Calculated properties

sapphire (Al₂O₃), C on the Al site next to Ge on the Al site, q = -1, S = 1/2, approximately C3 symmetry | HSE06 hybrid DFT (remark: this charge is never the stable one) | combined contribution of all aluminum atoms to the net spin magnetisation: 0.02 electrons | combined contribution of all carbon atoms to the net spin magnetisation: 0.03 electrons | combined contribution of all germanium atoms to the net spin magnetisation: 0.46 electrons | combined contribution of all oxygen atoms to the net spin magnetisation: 0.49 electrons
wurtzite AlN (P63mc), Be on Al's site next to Ca on Al's site, charge -1, spin 1/2, about C1 symmetry | DD-PBE0 on HSE06 geometries | combined contribution of all aluminum atoms to the net spin magnetisation: 0.01 electrons | combined contribution of all beryllium atoms to the net spin magnetisation: -0.01 electrons | combined contribution of all calcium atoms to the net spin magnetisation: 0.05 electrons | combined contribution of all nitrogen atoms to the net spin magnetisation: 0.95 electrons
hafnium zirconium oxide HfZrO₄ (Pc, monoclinic), Al on the Zr site next to W on the Hf site, polar orthorhombic, layer-by-layer Hf/Zr ordering on (001), defect charge +2, total spin 1/2, defect point group ≈ C1 | HSE06 hybrid DFT | combined contribution of all aluminum atoms to the net spin magnetisation: -0.01 electrons | combined contribution of all hafnium atoms to the net spin magnetisation: -0.01 electrons | combined contribution of all oxygen atoms to the net spin magnetisation: 1.03 electrons | combined contribution of all tungsten atoms to the net spin magnetisation: 0.00 electrons | combined contribution of all zirconium atoms to the net spin magnetisation: -0.01 electrons
4H-SiC (P6₃mc, hexagonal), Al on the Si site next to Be on the Si site, 4H polytype, charge -1, spin 1, on the hexagonal site of Si and the hexagonal site of Si, about C1 symmetry | DD-PBE0 on HSE06 geometries (remark: the ground state is unsure) | combined contribution of all aluminum atoms to the net spin magnetisation: 0.03 electrons | combined contribution of all beryllium atoms to the net spin magnetisation: 0.11 electrons | combined contribution of all carbon atoms to the net spin magnetisation: 1.77 electrons | combined contribution of all silicon atoms to the net spin magnetisation: 0.08 electrons
diamond (C), substitutional Al dopant next to a substitutional Mg dopant, charge state +1, S = 1, approximately C_3v symmetry | HSE06 hybrid DFT | combined contribution of all aluminum atoms to the net spin magnetisation: 0.00 electrons | combined contribution of all carbon atoms to the net spin magnetisation: 1.90 electrons | combined contribution of all magnesium atoms to the net spin magnetisation: 0.10 electrons
rutile TiO₂ (P4₂/mnm, tetragonal), Al on the Ti site next to F on the O site, q = -1, S = 1/2, approximately C1 symmetry | PBEsol on HSE06 geometries | combined contribution of all aluminum atoms to the net spin magnetisation: 0.00 electrons | combined contribution of all fluorine atoms to the net spin magnetisation: 0.00 electrons | combined contribution of all oxygen atoms to the net spin magnetisation: 0.02 electrons | combined contribution of all titanium atoms to the net spin magnetisation: 0.98 electrons
HfSiO4 (I41/amd), Al on Si's site next to a vacancy of O, charge 0, spin 1/2, about Cs symmetry | r2SCAN on HSE06 geometries | combined contribution of all aluminum atoms to the net spin magnetisation: 0.41 electrons | combined contribution of all hafnium atoms to the net spin magnetisation: 0.27 electrons | combined contribution of all oxygen atoms to the net spin magnetisation: 0.32 electrons | combined contribution of all silicon atoms to the net spin magnetisation: 0.01 electrons
zircon-type ZrSiO₄, Al on the Si site, spin-1/2 center with charge 0, near-Cs symmetry | HSE06 hybrid DFT (remark: a lower, rearranged state exists) | combined contribution of all aluminum atoms to the net spin magnetisation: -0.01 electrons | combined contribution of all oxygen atoms to the net spin magnetisation: 1.03 electrons | combined contribution of all silicon atoms to the net spin magnetisation: 0.00 electrons | combined contribution of all zirconium atoms to the net spin magnetisation: -0.02 electrons